Calculated properties

formula  space group  case  measured  theory  remark  net magnetic moment μ [μB per atom]
CrN2  P-6m2  (11-20) surface, 5.4 Å film  -  DFT (PBEsol)  -  0.30
monoclinic Ba$_2$EuCu$_6$Al$_3$  #12  -  -  HISS  -  0.68
monoclinic Ni$_4$ZnO$_5$  #12  (100) facet, 8.5 Å film  -  HSE06 hybrid DFT  not the ground state  0.40
orthorhombic Mn$_2$Ga  #69  -  Mn2Ga (D022, I4/mmm): saturation moment per atom = 0.47 μB  optPBE-vdW  -  1.99
hexagonal Fe  #191  (10$\bar{1}$0) facet, 7.8 Å film  -  r2SCAN meta-GGA  doubtful  2.92
orthorhombic Co$_2$Pt  #62  -  -  DFT (PBEsol)  -  1.29
tetragonal Fe$_2$ZnAl  #119  (100) facet, 3.6 Å film  -  DFT (PBEsol)  -  0.74
orthorhombic MnAl  #51  (100) facet, 21.3 Å film  -  HSE06 hybrid DFT  -  1.69
orthorhombic Mn$_6$Co$_5$Pt  #71  (001) facet, 12.1 Å film  -  DFT (PBEsol)  -  2.08
RhCo$_2$Pt  -  film with its surfaces parallel to the (100) planes, about 7 Å thick  -  HSE06 hybrid DFT  -  1.49
Co4InO8  F-43m  (001) surface, 12.2 Å film  -  HSE06 hybrid DFT  -  0.08
hexagonal Nb$_2$Fe$_3$Al  #194  -  -  HSE06 hybrid DFT  -  1.02
NpAsS  P4/nmm  (100) surface, 7.6 Å film  -  DFT (PBEsol)  -  1.26
tetragonal Zr$_4$Ti$_3$Mn$_5$V$_4$  #107  -  -  N12  -  0.00
tetragonal Co$_2$Ni  #139  -  -  r2SCAN meta-GGA  -  1.47
orthorhombic Fe$_2$Pt$_3$  #43  (100) facet, 4.6 Å film  -  HSE06 hybrid DFT  -  1.61
Mn$_2$Ga$_5$  -  film with its surfaces parallel to the (100) planes, about 9 Å thick  -  HSE06 hybrid DFT  -  0.93
Ti$_3$Sn  -  film with its surfaces parallel to the (110) planes, about 10 Å thick, with Si for the outermost Sn  -  r2SCAN meta-GGA  doubtful  0.28
cubic MnRhCoGa  #216  (110) facet, 4.1 Å film  -  r2SCAN meta-GGA  -  1.58
orthorhombic Mn$_5$FeCo$_6$  #65  (010) facet, 6.0 Å film  -  r2SCAN meta-GGA  -  2.68
FeCo3Pd2  P3m1  (11-20) surface, 5.2 Å film  -  r2SCAN meta-GGA  -  1.56
rhombohedral BaOsF$_6$  #166  (11$\bar{2}$0) facet, 11.3 Å film  -  HSE06 hybrid DFT  -  0.25
RuI3  P-31m  sheet, 1 layer  -  MGGAC  -  0.25
tetragonal YNpH$_4$  #123  -  -  DFT-LDA  -  0.65
MnCr2WO8  Cmmm  (010) surface, 9.6 Å film  -  r2SCAN meta-GGA  not the ground state  0.75
CoNi  -  film with its surfaces parallel to the (001) planes, about 8 Å thick ({10-11} on the underlying hexagonal axes), with Ir for the outermost Co  -  vdW-DF  -  0.84
rhombohedral PdNiCu$_2$  #166  -  -  AM05  -  0.01
hexagonal Y$_3$MnAl$_3$Ge$_2$  #189  (10$\bar{1}$0) facet, 17.9 Å film  -  HISS  not the ground state  0.39
tetragonal SrPdMnGe$_2$  #119  (100) facet, 8.5 Å film  -  DFT (PBEsol)  -  0.63
tetragonal RhCo  #141  (110) facet, 10.2 Å film  -  HSE06 hybrid DFT  -  1.58
tetragonal Hf$_3$MnIr$_2$  #123  (110) facet, 4.6 Å film  -  PBEsol+SOC  -  0.37
CoCuAgAl2  Cmcm  -  -  r2SCAN meta-GGA  -  0.38